Calculated properties

compound & symmetry & system & functional & remark & result & lab value \\
\hline
TiCoSi & Pnma & (100) surface, 6.1 Å film & PBE & - & surface energy γ 2.58 J/m^2 & - \\
tetragonal ordered InP$_{0.5}$As$_{0.5}$ & P-4m2 & - & PBE & - & Voigt–Reuss–Hill shear modulus 27.58 GPa; polycrystalline Young's modulus (Hill) 70.56 GPa; C11 95.86 GPa; C12 23.04 GPa; C13 41.05 GPa; C33 77.77 GPa & - \\
HfWTe8 & P422 & - & SevenNet-0 (machine-learned potential) & - & ΔH$_{f}$ -0.33 eV per atom & - \\
wurtzite gallium nitride & - & - & PBE & - & a-axis lattice constant 3.218 Å; cell length c 5.243 Å; ρ$_{calc}$ 5.912 g/cm^3; average nearest-neighbour interatomic distance 1.967 Å; mean nearest-neighbour (NN) distance of nitrogen for a coordination number of 4 1.969 Å & a = 3.189, c = 5.182 Å (hexagonal, 300 K), density 6.095 g/cm³ (wurtzite, 300 K) \\
alpha-quartz germanium dioxide(0001) surface & - & 9.5-Å-thick slab & PBE0@PBE & - & E$_{vac}$ − E$_{VBM}$ 10.00 eV & - \\
cubic ZnO (zinc oxide) & F-43m & (1 1 0) surface, 6.4-Å-thick slab & MACE-MPA-0+D3(BJ) (machine-learned potential) & - & surface energy γ 1.24 J/m^2 & - \\
monoclinic Mo$_{2}$S$_{2}$SeTe & Pm & two-dimensional crystal, layer count 2 & PBE+D3(BJ) & doubtful & electron effective mass 0.65 m_e & - \\
FeCo2 & P-3m1 & (0001) surface, 12.3 Å film & optB88-vdW & - & work function Φ 5.22 eV & - \\